First-principles data

optB88-vdW predicts that orthorhombic GaAlSrS$_4$ [I222, #23] (remark: doubtful) has an average electron effective mass of 0.49 m₀.
r2SCAN+SOC gives cubic IrRbAgKH$_6$ [F$\bar{4}$3m, #216] an average electron effective mass of 0.74 m₀.
r2SCAN+rVV10 gives HfPb2GeO8 [Cmmm] an average electron effective mass of 0.21 m₀.
MVS gives Zr3PbO8 [P-43m] an average electron effective mass of 1.00 m₀.
v2-sregTM predicts that Na2CuAsSe4 [I-42m] (remark: doubtful: the gap is so narrow that the bands may be inverted) has an average electron effective mass of 0.16 m₀.
PBEsol+D3(BJ) predicts that Sn3S2Se4 [Cm] (remark: doubtful) has an average electron effective mass of 0.34 m₀.
GGA-PBEsol predicts that cubic Na$_3$AsSe$_4$ [I$\bar{4}$3m, #217] has an average electron effective mass of 0.44 m₀.
SG4 predicts that orthorhombic CuBSSe [I2$_1$2$_1$2$_1$, #24] (remark: doubtful) has an average electron effective mass of 0.43 m₀.
OFR2 predicts that rhombohedral NaSbTe$_2$ [R3m, #160] has an average electron effective mass of 0.16 m₀.
SOGGA11 predicts that monoclinic yttrium orthotantalate [C2/m, #12] has an average electron effective mass of 1.08 m₀.
GGA-PBEsol gives monoclinic AgYO$_2$ [P2/m, #10] an average electron effective mass of 0.38 m₀.
r²SCAN predicts that RbZnP [P4/nmm] has an average electron effective mass of 0.24 m₀.
LDA gives orthorhombic Ga$_4$S$_4$TeSe [Imm2, #44] an average electron effective mass of 0.38 m₀.
r²SCAN predicts that orthorhombic PtCa$_2$O$_4$ [Cmmm, #65] has an average electron effective mass of 1.25 m₀.
r²SCAN predicts that monoclinic HgCu$_2$SiSe$_2$Te$_2$ [C2, #5] (remark: doubtful: the gap is so narrow that the bands may be inverted) has an average electron effective mass of 0.05 m₀.
v2-sregTM predicts that rhombohedral AuCa$_2$O$_2$I [R$\bar{3}$m, #166] has an average electron effective mass of 0.58 m₀.
HSE gives orthorhombic dibarium germanate [Fddd, #70] an average electron effective mass of 0.39 m₀.
HISS gives orthorhombic ordered Zn$_{0.5}$Hg$_{0.5}$S [Pmn2$_1$, #31] an average electron effective mass of 0.17 m₀.
AM05 gives RbLi2ScAs2 [P-3m1] an average electron effective mass of 0.59 m₀.
TASK predicts that rhombohedral PtBa$_2$Se [R$\bar{3}$m, #166] has an average electron effective mass of 0.40 m₀.
GGA-PBEsol predicts that Hg3MoN4 [Pmn21] has an average electron effective mass of 1.20 m₀.
GGA-PBEsol gives Ba2Ag2SeTeH2 [P4mm] an average electron effective mass of 0.21 m₀.
r2SCAN+D3(BJ) predicts that monoclinic La$_4$Se$_3$SAt$_4$ [Cm, #8] has an average electron effective mass of 1.53 m₀.
r2SCAN+D4 gives triclinic SrB$_2$SiS$_6$ [P1, #1] (remark: doubtful) an average electron effective mass of 0.50 m₀.